Q: What does PET-OMAD-S (machine-learned potential) give for tetragonal Ca4Ga2N [I4_1/amd, #141]?
A: The lowest optical-branch frequency at the BZ center (negative for an imaginary mode) is 61.04 cm^-1.

Q: What does PBEsol give for rhombohedral AuCuSn2 [R-3, #148]?
A: The lowest optical-branch frequency at the BZ center (negative for an imaginary mode) is 48.29 cm^-1.

Task: estimate the PBEsol result for trigonal NaGeBiTe3 [P3m1, #156].
Answer: lowest optical-branch frequency at the BZ center (negative for an imaginary mode) 51.62 cm^-1

Q: What does PBEsol give for cubic TiVMoCo [F-43m, #216]?
A: The lowest optical-branch frequency at the BZ center (negative for an imaginary mode) is 221.3 cm^-1.

Task: estimate the PBEsol result for monoclinic BaMnAs2O8 [C2/m, #12] (remark: not the ground state).
Answer: lowest optical-branch frequency at the BZ center (negative for an imaginary mode) 55.71 cm^-1

Task: estimate the PBEsol result for cubic MgScNiCu [F-43m, #216].
Answer: lowest optical-branch frequency at the BZ center (negative for an imaginary mode) 108.3 cm^-1

Task: estimate the SevenNet-0 (machine-learned potential) result for MgZrSb [P4/nmm].
Answer: lowest optical-branch frequency at the BZ center (negative for an imaginary mode) 74.73 cm^-1

Task: estimate the PBEsol result for Cs4KAu5 [P4/mmm].
Answer: lowest optical-branch frequency at the BZ center (negative for an imaginary mode) 18.37 cm^-1